DFT results

At the rev-vdW-DF2 level, SiH3SiH2SiH2 adsorbed at 3.4 acac nm⁻² precoverage on the Si-terminated CoSi2(111) surface (1.49 nm² cell, acac: acetylacetonate) (remark: the surface itself rearranges; the layer has a lower arrangement that the search missed) shows a net charge of the adsorbed species by Bader analysis of -0.25 e, a change in work function due to adsorption of 0.20 eV and a highest harmonic vibrational frequency of the adsorbate of 2187 cm⁻¹. According to rev-vdW-DF2, RhCl adsorbed on Al/Rh-terminated RhAl(110) precovered with 7.9 CH per nm² (1.01 nm² cell) (remark: the surface itself rearranges; the search may have missed a lower arrangement of the layer) has a net charge of the adsorbed species by Bader analysis of -1.29 e, a change in work function due to adsorption of 0.27 eV and a highest harmonic vibrational frequency of the adsorbate of 279 cm⁻¹. At the rev-vdW-DF2 level, Zr(C2H5)F3 adsorbed on Al-terminated D023-ZrAl3(110) shows a net charge of the adsorbed species by Bader analysis of -1.77 e, a ΔΦ (after minus before adsorption) at one adsorbate per 1.47 nm² of -0.26 eV and a highest harmonic vibrational frequency of the adsorbate of 2983 cm⁻¹. At the rev-vdW-DF2 level, MoO2Br2/Mo3Si(110) (Si termination, CH3 precoverage 7.4 nm⁻²) (cell cross-section 1.35 nm^2) (remark: the surface itself rearranges; the layer rearranges into a higher form than its reference, and a lower one may exist; the layer has a lower arrangement that the search missed) shows a net charge of the adsorbed species by Bader analysis of -2.63 e, a change in work function due to adsorption of 0.21 eV and a highest harmonic vibrational frequency of the adsorbate of 744 cm⁻¹.